{"compound": "FeCo3Si2", "space_group": "C2/m", "system": "at 10 GPa", "method": "DFT-HSE06", "calculated band gap [eV]": 0.00}
{"compound": "Ce₂CN₂O₂", "space_group": "P-3m1, trigonal", "system": "same cell size and shape as Sm₂CN₂O₂", "method": "DFT-HSE06", "remark": "doubtful", "calculated band gap [eV]": 2.55}